DFT results

ZrO2 with a Cr3Ru overlayer by r2SCAN with HSE06 band edges (remark: a learned potential made the glass; doubtful) => p-type Schottky barrier 3.70 eV
stannite Cu2CdSnTe4(001)/orthorhombic Zn2SnO4(001) [spinel (100)] interface by r2SCAN+rVV10 => minimum interfacial distance 1.90 Å
rhombohedral RbHoO2(0001)/tetragonal SnO2(101) interface by r2SCAN+rVV10 => work of interfacial separation 0.632 J m⁻², minimum interfacial distance 2.97 Å, interface dipole -4.18 eV
C-type Lu2O3(100)/cubic MgTe2(100) interface by r2SCAN+rVV10 => work of interfacial separation 1.20 J m⁻², minimum interfacial distance 1.86 Å, interface dipole 0.190 eV
AlN/Al0.375Ga0.625N heterojunction grown on GaN(0001) by HSE06 + spin-orbit coupling (remark: this method failed a lab check: barrier for holes) => VBM of the first layer relative to the second layer -0.255 eV
tetragonal ScPO4(110) on a monoclinic Nb2O5(100) substrate, coincidence cell 2 by r2SCAN+rVV10 with HSE06 band edges => VBM of the film relative to the substrate -0.709 eV, CBM of the film relative to the substrate 1.89 eV
Fm-3m ScAs(100) on Cmcm NiB(111), fit 3 by r2SCAN+rVV10 => work of interfacial separation 1.83 J m⁻², minimum interfacial distance 2.15 Å, work function of the film minus that of the substrate -1.04 eV
trigonal BaMg2Bi2(10-11) on an orthorhombic BaTiO3(010) substrate by r2SCAN+rVV10 with HSE06 band edges => VBM of the film relative to the substrate 3.70 eV, CBM of the film relative to the substrate 0.753 eV